Relaxed structures from a DFT study of these cases:
- a bilayer of α-In2Se3-type In2S3 (fourfold side down) on α-In2Se3-type In2S3 (fourfold side up) in AcBbA BcCaB stacking; under a vertical pressure of 4 GPa, sites lettered from the bottom, anions in capitals
- a bilayer of α-In2Se3-type In2S3 (fourfold side down) on α-In2Se3-type In2S3 (fourfold side up) midway between AcBbA BcCaB and AcBbA CaAbC stacking; under a vertical pressure of 4 GPa, sites lettered from the bottom, anions in capitals
- a bilayer of α-In2Se3-type In2S3 (fourfold side down) on α-In2Se3-type In2S3 (fourfold side up) in AcBbA AbBcA stacking; under a vertical pressure of 4 GPa, sites lettered from the bottom, anions in capitals
- a bilayer of α-In2Se3-type In2S3 (fourfold side down) on α-In2Se3-type In2S3 (fourfold side up) sliding from AcBbA BcCaB to AcBbA CaAbC stacking; under a vertical pressure of 4 GPa, sites lettered from the bottom, anions in capitals

They can include metastable forms, forms that only their symmetry keeps from distorting, and reference structures, such as a clean host or a free molecule. Many lattices were held, and may come from another functional.

A free-standing sheet (4 In and 6 S atoms), relaxed in r2SCAN+rVV10 under a vertical pressure of 4 GPa:
10
Lattice="3.3495 -1.9338 0 3.3495 1.9338 0 0 0 30" pbc="T T F"
S 0 0 7.121
In 4.466 0 8.289
S 2.233 0 9.877
In 2.233 0 12.238
S 0 0 13.35
S 0 0 16.65
In 2.233 0 17.762
S 2.233 0 20.123
In 4.466 0 21.711
S 0 0 22.879

A free-standing sheet (4 In and 6 S atoms), relaxed in r2SCAN+rVV10 with the layers' lateral shift held under a vertical pressure of 4 GPa:
10
Lattice="3.3495 -1.9338 0 3.3495 1.9338 0 0 0 30" pbc="T T F"
S 0.937 0 7.77
In 5.433 0 8.923
S 2.866 0 10.673
In 0.958 0 12.433
S 5.437 0 13.585
S 0.956 0 16.161
In 3.177 0 17.265
S 3.439 0 19.613
In 5.708 0 21.204
S 1.235 0 22.372

A free-standing sheet (4 In and 6 S atoms), relaxed in r2SCAN+rVV10 under a vertical pressure of 4 GPa:
10
Lattice="3.3495 -1.9338 0 3.3495 1.9338 0 0 0 30" pbc="T T F"
S 0 0 7.479
In 4.466 0 8.647
S 2.233 0 10.236
In 2.233 0 12.596
S 0 0 13.703
S 2.233 0 16.299
In 4.466 0 17.404
S 4.466 0 19.764
In 0 0 21.352
S 2.233 0 22.52

A free-standing sheet (4 In and 6 S atoms), relaxed in r2SCAN+rVV10 with the layers' lateral shift held under a vertical pressure of 4 GPa:
10
Lattice="3.3495 -1.9338 0 3.3495 1.9338 0 0 0 30" pbc="T T F"
S 0.895 0 7.875
In 5.391 0 9.029
S 2.85 0 10.769
In 1.002 0 12.551
S 5.492 0 13.703
S 1.433 0 16.318
In 3.682 0 17.473
S 5.714 0 19.204
In 1.576 0 20.963
S 3.784 0 22.115

A free-standing sheet (4 In and 6 S atoms), relaxed in r2SCAN+rVV10 with the layers' lateral shift held under a vertical pressure of 4 GPa:
10
Lattice="3.3495 -1.9338 0 3.3495 1.9338 0 0 0 30" pbc="T T F"
S 6.646 0 7.42
In 4.41 0 8.588
S 2.188 0 10.177
In 2.316 0 12.534
S 0.07 0 13.642
S 3.419 0 16.358
In 5.665 0 17.466
S 5.538 0 19.823
In 1.061 0 21.412
S 3.297 0 22.58

A free-standing sheet (4 In and 6 S atoms), relaxed in rev-vdW-DF2 under a vertical pressure of 4 GPa:
10
Lattice="3.3693 -1.9453 0 3.3693 1.9453 0 0 0 31" pbc="T T F"
S 0 0 7.605
In 4.492 0 8.789
S 2.246 0 10.367
In 2.246 0 12.747
S 0 0 13.877
S 0 0 17.123
In 2.246 0 18.253
S 2.246 0 20.633
In 4.492 0 22.211
S 0 0 23.395

A free-standing sheet (4 In and 6 S atoms), relaxed in rev-vdW-DF2 with the layers' lateral shift held under a vertical pressure of 4 GPa:
10
Lattice="3.3693 -1.9453 0 3.3693 1.9453 0 0 0 31" pbc="T T F"
S 0.948 0 8.276
In 5.471 0 9.443
S 2.884 0 11.196
In 0.958 0 12.952
S 5.464 0 14.126
S 0.933 0 16.616
In 3.165 0 17.739
S 3.477 0 20.101
In 5.764 0 21.684
S 1.262 0 22.867

A free-standing sheet (4 In and 6 S atoms), relaxed in rev-vdW-DF2 under a vertical pressure of 4 GPa:
10
Lattice="3.3693 -1.9453 0 3.3693 1.9453 0 0 0 31" pbc="T T F"
S 0 0 7.969
In 4.492 0 9.152
S 2.246 0 10.733
In 2.246 0 13.112
S 0 0 14.239
S 2.246 0 16.764
In 4.492 0 17.887
S 4.492 0 20.266
In 0 0 21.847
S 2.246 0 23.03

A free-standing sheet (4 In and 6 S atoms), relaxed in rev-vdW-DF2 with the layers' lateral shift held under a vertical pressure of 4 GPa:
10
Lattice="3.3693 -1.9453 0 3.3693 1.9453 0 0 0 31" pbc="T T F"
S 0.899 0 8.393
In 5.422 0 9.561
S 2.868 0 11.3
In 1.007 0 13.082
S 5.528 0 14.254
S 1.431 0 16.769
In 3.698 0 17.944
S 5.757 0 19.67
In 1.588 0 21.431
S 3.81 0 22.597

A free-standing sheet (4 In and 6 S atoms), relaxed in rev-vdW-DF2 with the layers' lateral shift held under a vertical pressure of 4 GPa:
10
Lattice="3.3693 -1.9453 0 3.3693 1.9453 0 0 0 31" pbc="T T F"
S 6.673 0 7.917
In 4.422 0 9.1
S 2.191 0 10.68
In 2.35 0 13.055
S 0.088 0 14.181
S 3.457 0 16.819
In 5.719 0 17.945
S 5.56 0 20.32
In 1.053 0 21.9
S 3.303 0 23.083

A free-standing sheet (4 In and 6 S atoms), relaxed in optB86b-vdW under a vertical pressure of 4 GPa:
10
Lattice="3.3621 -1.9411 0 3.3621 1.9411 0 0 0 31" pbc="T T F"
S 0 0 7.6
In 4.483 0 8.787
S 2.241 0 10.366
In 2.241 0 12.744
S 0 0 13.878
S 0 0 17.122
In 2.241 0 18.256
S 2.241 0 20.634
In 4.483 0 22.213
S 0 0 23.4

A free-standing sheet (4 In and 6 S atoms), relaxed in optB86b-vdW with the layers' lateral shift held under a vertical pressure of 4 GPa:
10
Lattice="3.3621 -1.9411 0 3.3621 1.9411 0 0 0 31" pbc="T T F"
S 0.955 0 8.279
In 5.466 0 9.45
S 2.891 0 11.202
In 0.942 0 12.95
S 5.435 0 14.127
S 0.858 0 16.619
In 3.077 0 17.746
S 3.512 0 20.088
In 5.808 0 21.676
S 1.313 0 22.862

A free-standing sheet (4 In and 6 S atoms), relaxed in optB86b-vdW under a vertical pressure of 4 GPa:
10
Lattice="3.3621 -1.9411 0 3.3621 1.9411 0 0 0 31" pbc="T T F"
S 0 0 7.963
In 4.483 0 9.149
S 2.241 0 10.73
In 2.241 0 13.108
S 0 0 14.238
S 2.241 0 16.765
In 4.483 0 17.892
S 4.483 0 20.269
In 0 0 21.85
S 2.241 0 23.036

A free-standing sheet (4 In and 6 S atoms), relaxed in optB86b-vdW with the layers' lateral shift held under a vertical pressure of 4 GPa:
10
Lattice="3.3621 -1.9411 0 3.3621 1.9411 0 0 0 31" pbc="T T F"
S 0.9 0 8.394
In 5.412 0 9.565
S 2.873 0 11.304
In 0.997 0 13.079
S 5.507 0 14.254
S 1.425 0 16.768
In 3.688 0 17.947
S 5.767 0 19.67
In 1.574 0 21.425
S 3.796 0 22.594

A free-standing sheet (4 In and 6 S atoms), relaxed in optB86b-vdW with the layers' lateral shift held under a vertical pressure of 4 GPa:
10
Lattice="3.3621 -1.9411 0 3.3621 1.9411 0 0 0 31" pbc="T T F"
S 6.651 0 7.912
In 4.405 0 9.098
S 2.178 0 10.679
In 2.357 0 13.05
S 0.099 0 14.18
S 3.461 0 16.82
In 5.719 0 17.95
S 5.54 0 20.321
In 1.043 0 21.902
S 3.289 0 23.088

A free-standing sheet (4 In and 6 S atoms), relaxed in LDA under a vertical pressure of 4 GPa:
10
Lattice="3.3121 -1.9122 0 3.3121 1.9122 0 0 0 30" pbc="T T F"
S 0 0 7.213
In 4.416 0 8.385
S 2.208 0 9.935
In 2.208 0 12.285
S 0 0 13.406
S 0 0 16.594
In 2.208 0 17.715
S 2.208 0 20.065
In 4.416 0 21.615
S 0 0 22.787

A free-standing sheet (4 In and 6 S atoms), relaxed in LDA with the layers' lateral shift held under a vertical pressure of 4 GPa:
10
Lattice="3.3121 -1.9122 0 3.3121 1.9122 0 0 0 30" pbc="T T F"
S 0.929 0 7.908
In 5.37 0 9.061
S 2.864 0 10.782
In 0.932 0 12.497
S 5.361 0 13.668
S 0.935 0 16.07
In 3.133 0 17.182
S 3.407 0 19.519
In 5.65 0 21.069
S 1.227 0 22.245

A free-standing sheet (4 In and 6 S atoms), relaxed in LDA under a vertical pressure of 4 GPa:
10
Lattice="3.3121 -1.9122 0 3.3121 1.9122 0 0 0 30" pbc="T T F"
S 0 0 7.596
In 4.416 0 8.768
S 2.208 0 10.318
In 2.208 0 12.668
S 0 0 13.786
S 2.208 0 16.217
In 4.416 0 17.332
S 4.416 0 19.681
In 0 0 21.231
S 2.208 0 22.403

A free-standing sheet (4 In and 6 S atoms), relaxed in LDA with the layers' lateral shift held under a vertical pressure of 4 GPa:
10
Lattice="3.3121 -1.9122 0 3.3121 1.9122 0 0 0 30" pbc="T T F"
S 0.906 0 8.032
In 5.345 0 9.187
S 2.859 0 10.9
In 0.956 0 12.63
S 5.39 0 13.798
S 1.342 0 16.205
In 3.537 0 17.378
S 6.083 0 19.096
In 1.422 0 20.812
S 3.624 0 21.962

A free-standing sheet (4 In and 6 S atoms), relaxed in LDA with the layers' lateral shift held under a vertical pressure of 4 GPa:
10
Lattice="3.3121 -1.9122 0 3.3121 1.9122 0 0 0 30" pbc="T T F"
S 6.569 0 7.53
In 4.358 0 8.702
S 2.159 0 10.253
In 2.297 0 12.598
S 0.074 0 13.718
S 3.386 0 16.282
In 5.609 0 17.402
S 5.471 0 19.747
In 1.045 0 21.298
S 3.257 0 22.47

A free-standing sheet (4 In and 6 S atoms), relaxed in r2SCAN+rVV10 with the layers' lateral shift held under a vertical pressure of 4 GPa:
10
Lattice="3.3495 -1.9338 0 3.3495 1.9338 0 0 0 30" pbc="T T F"
S 3.201 1.731 7.467
In 4.309 -0.215 8.634
S 2.117 -0.154 10.237
In 2.455 0.297 12.537
S 3.548 -1.658 13.649
S 3.548 0.208 16.351
In 5.805 0.187 17.463
S 5.466 0.638 19.763
In 4.309 -1.235 21.366
S 3.201 0.686 22.533
